formula, space group, case, functional, result, observed
zinc(II) sulfide (ZnS), #119, "S-site P (PS), biaxial ε∥ = -1% on (001), 25% P", DFT (LDA), computed widest band gap in the vicinity of the Fermi level 1.879 eV; computed energy of the lowest unoccupied state relative to the highest occupied state 0.000 eV, "undoped ZnS (zincblende, F-43m): band gap = 3.7 eV (300 K)"
aluminum nitride (AlN), #216, -, PBE0@PBE, computed energy gap 5.24 eV, band gap = 5.34 eV (zincblende)
Nb3ZrSi2C6, #156, "C-site B (BC) (site 3 of 6), 1/18 substitution", MACE-MPA-0 (machine-learned potential), energy of substitution 1.14 eV, -
Pb4HfZr3O12, I4mm, -, SevenNet-0 (machine-learned potential), formation enthalpy -2.49 eV atom⁻¹, -
rhombohedral aluminium carbide (11-20), -, 8.3-Å-thick slab, HSEsol, CBM depth below vacuum 3.61 eV, -
AlIn, P4/mmm, -, DFT-r2SCAN, DOS within ~0.4 eV of EF 0.412 states/eV per atom, -
hcp copper (0001), -, 4.1-Å-thick slab, DFT-PBEsol, DOS within ~0.2 eV of EF 0.343 states/eV per atom, -
intermetallic CoFe (11-20), #166, 3.8-Å-thick slab, PET-OMat-S (machine-learned potential), specific surface energy 2.42 J/m², -
β-GaAlO3, C2/m, -, DFT-PBE, lattice parameter a 12.16 Å; unit-cell parameter b 2.992 Å; cell parameter along the c axis 5.785 Å; density 4.710 g cm⁻³; mean nearest-neighbor separation 1.866 Å; conventional unit cell angle β 104.3 °, -
hafnium tantalum telluride HfTaTe4, #10, "Te-site I (ITe) (next to 2 Hf and 1 Ta), 1/16 substitution", r2SCAN+D3(BJ), lattice parameter a 6.625 Å; unit-cell parameter b 3.834 Å; cell parameter along the c axis 6.847 Å; average bond length at the dopant site (3 nearest neighbors) 2.970 Å; relative change in volume per atom 1.214 %, -
ordered Ga0.5Al1.5O3, #146, "neutral Al vacancy (VAl) (site 2 of 3), vs. pure elements, 40 atoms/cell", SevenNet-0 (machine-learned potential), E_f 11.37 eV, -
L12 InAg3, -, "Ag-site Au (AuAg), 1/24 substitution", DFT-PBEsol, energy of substitution -0.22 eV, -
intermetallic V3Bi2, #166, -, DFT-r2SCAN, formation enthalpy 0.12 eV atom⁻¹, -
Ti2Zr2CN3, #160, "neutral N vacancy (VN) (next to 6 Ti), vs. pure elements, 32 atoms/cell", DFT-r2SCAN, E_f 2.87 eV, -
W2CoNi, Pmmm, -, DFT-PBEsol, DOS within ~0.4 eV of EF 0.743 states/eV per atom, -
ordered Sn0.5Si0.5O2, #65, -, TASK, computed energy gap 3.92 eV, -
EuGe2-type calcium disilicide (11-20), -, 7.7-Å-thick slab, DFT-PBEsol, DOS within ~0.2 eV of EF 0.368 states/eV per atom, -
Fe3Si, Fm-3m, "(110) surface, 7.9 Å film", DFT-PBEsol, magnetization M 1.48 μB per atom, -
zirconium trichloride (ZrCl3), #193, "neutral Cl vacancy (VCl), 24 atoms/cell", PBE+D3(BJ), mean outward NN displacement Δr around the defect 0.070 Å; maximum atomic displacement in the host lattice 0.110 Å, -
ordered Sn0.5Ge0.5 (0001), #166, 7.2 Å thick hydrogen-passivated film, DFT-PBE, CBM depth below vacuum 4.62 eV, -
gallium aluminum nitride GaAl5N6, #156, "neutral Ga vacancy (VGa), 48 atoms/cell", r2SCAN+D4, computed widest band gap in the vicinity of the Fermi level 1.686 eV; computed energy of the lowest unoccupied state relative to the highest occupied state 0.287 eV, -
GeBi2Te4, -, "Ti substituting for Bi (site 2 of 2) in a sheet, 1 in 8", MACE-MPA-0 (machine-learned potential), energy of substitution -0.72 eV, -
Ru2CoNiAl2, P2/m, -, LAK, magnetization M 0.37 μB per atom, -
indium gallium aluminum arsenide InGa2Al2As5, #44, -, DFT (LDA), compression modulus 72 GPa, -